Computed values

r2SCAN gives O/CoSi2(100) (fluorite, Si-terminated, 8.0 O atoms/nm², random deposition + anneal) (mean of 2 samples, 113 Å² surface cell) (remark: not checked against measurements; the bare face reconstructs in this cell) a fraction of reflected electrons with conserved in-plane wavevector of 0.34 and a R_inter (fraction of electrons reflected into another band) of 0.52.
r2SCAN gives bcc Mo(211) with 4.1 Cl atoms per nm², deposited at random and annealed (mean of 2 samples, 146 Å² surface cell) (remark: not checked against measurements; the samples are probably one ordered structure) a fraction of reflected electrons with conserved in-plane wavevector of 0.58 and a R_inter (fraction of electrons reflected into another band) of 0.34.
r2SCAN gives CsCl-type NiAl(110) with 7.5 H atoms/nm², randomly deposited and annealed (mean of 2 samples, 93 Å² surface cell) (remark: not checked against measurements; the samples are probably one ordered structure) a fraction of reflected electrons with conserved in-plane wavevector of 0.86 and a R_inter (fraction of electrons reflected into another band) of 0.11.
r2SCAN gives MnP-type NiSi(010) with one surface Ni vacancy per cell (114 Å² surface cell) (remark: not checked against measurements) a fraction of reflected electrons with conserved in-plane wavevector of 0.78 and a R_inter (fraction of electrons reflected into another band) of 0.32.